DFT results

[RPBE] Tl substituting for Au at the Σ7 (321)[-111] symmetric tilt grain boundary in fcc Au, one Tl per 0.32 nm² of grain boundary, 0 K tensile test along the boundary normal without Poisson contraction, 44-site bicrystal, smallest width 5.1 Å, boundary separation 12 Å, strain referenced to the pristine bicrystal length, tensile positive: normal stress at 0% elongation = -2.3 GPa, normal stress at 3% elongation = 0.9 GPa
[r²SCAN] interstitial O at the Σ3 (111)[1-10] symmetric tilt grain boundary in bcc W, one O atom per 0.17 nm² of boundary, pulled along its normal at 0 K with the lateral lattice held, 30-site bicrystal 4.5 Å across at its narrowest with boundaries 14 Å apart, strain counted from the clean bicrystal's length, tension positive (remark: not fully relaxed): normal stress at 8.25% elongation = 13.4 GPa
[GGA-PBEsol] perfect crystal of bcc Mo, uniaxial tensile strain perpendicular to (321) at 0 K, no Poisson contraction or shear, minimal cell precluding slip, positive in tension: normal stress at 33.75% elongation = 45.5 GPa, normal stress at 34.5% elongation = 45.5 GPa, normal stress at 36% elongation = 45.4 GPa, normal stress at 39% elongation = 44.9 GPa, normal stress at 42% elongation = 44.1 GPa
[GGA-PBEsol] Bi substituting for Al at the Σ7 (321)[-111] symmetric tilt grain boundary in fcc Al, one Bi atom per 0.30 nm² of boundary, pulled along its normal at 0 K with the lateral lattice held, 52-site bicrystal 4.9 Å across at its narrowest with boundaries 14 Å apart, strain counted from the clean bicrystal's length, tension positive: normal stress at 0% elongation = -2.1 GPa, normal stress at 3% elongation = 0.8 GPa, normal stress at 6% elongation = 2.8 GPa, normal stress at 9% elongation = 4.5 GPa, normal stress at 12% elongation = 6.0 GPa
[r²SCAN] perfect crystal of CsCl-type NiAl, uniaxial tensile strain perpendicular to (111) at 0 K, no Poisson contraction or shear, minimal cell precluding slip, positive in tension: normal stress at 0% elongation = 0.1 GPa, normal stress at 3% elongation = 9.6 GPa, normal stress at 6% elongation = 16.5 GPa, normal stress at 9% elongation = 21.3 GPa, normal stress at 12% elongation = 24.8 GPa, normal stress at 15% elongation = 27.2 GPa
[r²SCAN] fcc Cu Σ5(210)[001] STGB (Sb on a host site at the boundary), one Sb per 0.14 nm² of grain boundary, 0 K tensile test along the boundary normal without Poisson contraction, 30-site bicrystal, smallest width 3.6 Å, boundary separation 12 Å, strain referenced to the pristine bicrystal length, tensile positive (remark: not fully relaxed): normal stress at 19.5% elongation = 8.3 GPa, normal stress at 21% elongation = 9.5 GPa
[r²SCAN] perfect crystal of fcc Ir, uniaxial tensile strain perpendicular to (111) at 0 K, no Poisson contraction or shear, minimal cell precluding slip, positive in tension: normal stress at 18% elongation = 53.6 GPa, normal stress at 18.75% elongation = 53.5 GPa, normal stress at 19.5% elongation = 53.3 GPa, normal stress at 21% elongation = 52.6 GPa, normal stress at 24% elongation = 50.2 GPa, normal stress at 27% elongation = 47.1 GPa